Simulation summary

CH3C(O)CHC(CH2)O adsorbed on Al-terminated θ-CuAl2(001) by optB88-vdW//rev-vdW-DF2 (remark: the same calculation in rev-vdW-DF2 missed its lab check) -> formation energy (against CH4(g), H2O(g) and H2(g)) 2.25 eV
MoO(OH)Br$_2$ adspecies on the Si termination of Mo$_3$Si(110) by optB88-vdW//rev-vdW-DF2 (remark: the same calculation in rev-vdW-DF2 missed its lab check) -> formation energy (against Mo(s), HBr(g), H2O(g) and H2(g)) -4.29 eV
SiF2I adsorbed on Si-terminated tetragonal WSi2(112) by RPBE//rev-vdW-DF2 (remark: the same calculation in rev-vdW-DF2 missed its lab check; some starts fell apart, so it may be short-lived) -> formation energy (against HF(g), SiH4(g), HI(g) and H2(g)) -3.35 eV
a-In$_2$O$_3$ + 1 H2O (incorporated molecularly or as 2 OH), at a site beside a void where it rests at charge 0 as two hydroxyls, with O bonded to In at 2.16 Å, In at 2.29 Å, In at 2.31 Å, and O bonded to In at 2.12 Å, In at 2.24 Å, In at 2.63 Å, Fermi level at the conduction band minimum, against water vapour by DD-PBE0 (remark: a learned potential made the glass; not checked against measurements, and a related check on crystals missed; without dispersion; one site in one model) -> formation energy (charge 0) -1.48 eV
SiH$_3$* on Si-terminated tetragonal MoSi$_2$(112) precovered with 16.9 Si*/nm², periodic surface cell of 1.24 square nanometres by rev-vdW-DF2 (remark: this method missed its lab check on clean surfaces; the surface itself rearranges; the layer rearranges into a lower form than its reference; the layer has a lower arrangement that the search missed) -> formation energy (against SiH4(g) and H2(g)) -0.90 eV, change in adsorption energy from the clean surface (positive if weaker) -0.11 eV
SiH3SiH2 adsorbed on Rh(211) by RPBE//rev-vdW-DF2 (remark: the same calculation in rev-vdW-DF2 missed its lab check; some starts fell apart, so it may be short-lived) -> formation energy (against SiH4(g) and H2(g)) -1.89 eV
interstitial H near the interface of SiO2 on Si(001) (model 2), 7.3 Å into the Si from interface 1, bonded to 2 Si at charge +1, bonded to 1 Si at charge -1, Fermi level at the VBM of Si, against H2 molecules by HSE06 (remark: one site in one model; not checked against measurements) -> formation energy (charge +1) 0.85 eV, formation energy (charge 0) 1.80 eV
atomic silicon adsorbed on molybdenum (110) with oxygen preadsorbed at 10.7 atoms/nm², periodic surface cell of 1.12 square nanometres by rev-vdW-DF2 (remark: this method missed its lab check on clean surfaces; the layer has a lower arrangement that the search missed) -> formation energy (against SiH4(g) and H2(g)) -0.46 eV, change in adsorption energy from the clean surface (positive if weaker) 0.70 eV
F on O's site in amorphous In-Ga-Zn oxide (In:Ga:Zn = 2:2:1), at an O site originally bonded to In at 2.04 Å, In at 2.06 Å, In at 2.07 Å, Fermi level at the conduction band minimum, against ½F2 and ½O2 by r2SCAN (remark: a learned potential made the glass; not checked against measurements; one site in one model) -> formation energy (charge +1) -1.19 eV
adsorbed CH$_2$C(CH$_2$)NC(CH$_3$)NC(CH$_2$)CH$_2$ on the Ni-terminated (100) surface of δ-Ni$_2$Si (axis convention b < a < c) by RPBE//rev-vdW-DF2 (remark: the same calculation in rev-vdW-DF2 missed its lab check) -> formation energy (against CH4(g), NH3(g) and H2(g)) 10.96 eV
O interstitial in amorphous In-Ga-Zn-O (In:Ga:Zn = 2:1:2), at a site where it rests at charge 0 as a peroxide ion, with O bonded to Zn at 1.99 Å, Zn at 1.99 Å, and O bonded to Zn at 1.96 Å, In at 2.24 Å, Fermi level at the conduction band minimum, against ½O2 by HSE06 (relaxed in HSE06) (remark: a learned potential made the glass; not checked against measurements, and a related check on crystals missed; one site in one model; the glass itself moved as HSE06 relaxed it) -> formation energy (charge 0) 0.44 eV
CH$_3$CH(C)CH$_3$ adsorbate on the Al/Ni-terminated NiAl(110) facet by r²SCAN+rVV10//rev-vdW-DF2 (remark: the same calculation in rev-vdW-DF2 missed its lab check) -> formation energy (against CH4(g) and H2(g)) 3.43 eV